Q: What does HSE06-D3(BJ)//r²SCAN+rVV10 give for the etch step (*N)2(*NH)Si(OH) + HF(g) → (*N)2SiF(OH)···*NH2 (HF adding across the Si-N back bond (to *NH)) on β-Si3N4(0001) slab capped with 6.0 NH2/nm² and 6.0 NH/nm² (supercell cross-section 1.50 nm²)?
A: The calculated band gap of the thin slab before the reaction step, including surface states is 4.39 eV, the highest occupied level of the slab relative to the vacuum level before reaction is -5.08 eV, the slab LUMO energy vs. vacuum before the reaction step is -0.69 eV and the calculated E_g of the thin slab with adsorbed products, surface states included is 4.23 eV.

Task: estimate the HSE06-D3(BJ)//r²SCAN+rVV10 result for the reaction SiH3Cl(g) → SiH2Cl* + H* (dissociative adsorption) at facing atoms of two dimer rows (bare Si and bare Si) on clean Si(001)-2×1 (2.36 nm² cell) (remark: its k-points omit Γ, so the gap may be too wide).
Answer: calculated thin-slab band gap including surface states before the reaction 0.94 eV, highest occupied level of the slab relative to the vacuum level before the reaction -5.49 eV, energy of the slab's lowest unoccupied state relative to the vacuum level before reaction -4.55 eV and calculated thin-slab E_g at the TS including surface states 0.90 eV

Task: estimate the r²SCAN+rVV10 result for the etch step (*Ge)2(*GeH)GeH + HF(g) → (*Ge)(*GeH)GeHF + *GeH (HF breaking the Ge-Ge back bond) on (2×1) Ge(100) with one hydrogen atom chemisorbed on each atom of the surface dimers (supercell cross-section 1.28 nm²) (remark: its k-points omit Γ, so the gap may be too wide).
Answer: calculated band gap of the thin slab before the reaction step, including surface states 1.38 eV, calculated E_g of the thin slab at the TS, surface states included 1.23 eV and calculated E_g of the thin slab with adsorbed products, surface states included 1.40 eV

Q: What does HSE06-D3(BJ)//r²SCAN+rVV10 give for the etch step (*NH)(*O)2SiF + HF(g) → (*NH)(*O)SiF2 + *OH (HF breaking the Si-O back bond; NH in place of one of the site's O neighbours) on α-cristobalite SiO2(101) surface with 4.9 single silanols/nm² (supercell cross-section 1.63 nm²)?
A: The calculated band gap of the thin slab before the reaction step, including surface states is 6.92 eV, the highest occupied level of the slab relative to the vacuum level before reaction is -8.23 eV, the slab LUMO energy vs. vacuum before the reaction step is -1.31 eV and the calculated E_g of the thin slab with adsorbed products, surface states included is 6.78 eV.

Task: estimate the HSE06-D3(BJ)//r²SCAN+rVV10 result for the reaction CH3* + H* → CH4(g) (recombinative desorption) at two top atoms that surface each other across a trough (Si-CH3 and Ge-H) on Si(110) slab with the remaining surface sites capped by H atoms (slab area 1.25 nm² per cell) (remark: its k-points omit Γ, so the gap may be too wide).
Answer: calculated thin-slab band gap including surface states before the reaction 2.50 eV, highest occupied level of the slab relative to the vacuum level before the reaction -5.41 eV, energy of the slab's lowest unoccupied state relative to the vacuum level before reaction -2.92 eV, calculated thin-slab E_g at the TS including surface states 1.87 eV, calculated final-state band gap E_g of the thin slab (with surface states, without any gas-phase product) 1.42 eV and ε_HOMO of the product slab relative to the vacuum level after removal of any volatile product -5.24 eV